hexagonal Fe2RbF7 (P-62m) by r2SCAN+U → maximum local magnetic moment 3.81 Bohr magnetons, magnetization 0.00 T, FM stabilisation energy against the most favourable competing order -82 meV per magnetic atom
Li3GdSb2 (P-3m1) by PBE → maximum local magnetic moment 6.93 Bohr magnetons, magnetization 0.00 T, FM stabilisation energy against the most favourable competing order -6 meV per magnetic atom
Cu5Ni2O7 (P-1) by r2SCAN → maximum local magnetic moment 1.55 Bohr magnetons, magnetization 0.00 T, FM stabilisation energy against the most favourable competing order -38 meV per magnetic atom
tetragonal CeSF (P4/nmm) by PBE → maximum local magnetic moment 0.91 Bohr magnetons, magnetization 0.21 T, spin polarization ratio at the Fermi energy (absolute value) 95 %, FM stabilisation energy against the most favourable competing order 7 meV per magnetic atom
rhombohedral CoO2 (R-3m) by r2SCAN+U → maximum local magnetic moment 1.05 Bohr magnetons, magnetization 0.00 T, FM stabilisation energy against the most favourable competing order -18.1 meV per magnetic atom